DFT results

SrCuAs2 (#63)
functional: r²SCAN
dip position in the reflection spectrum: 420 nm
reflectance at the dip minimum: 32 %